Computed values

Formula & Case & Theory & Remark & Valence band maximum of the slab's upper half relative to vacuum [eV] & Lowest unoccupied state in the upper half of the slab, referenced to the vacuum level [eV] \\
\hline
hydroxylated tetragonal SrTiO$_3$(001) (SrO termination, reconstructed) with Sr-Sr bridging OH and lattice OH, after replacing 5.0 OH per nm² with Br & 1.21 nm² supercell & HSE06//r2SCAN+rVV10 & a rebuilt layer, which a real surface needn't reach & -7.54 & -4.05 \\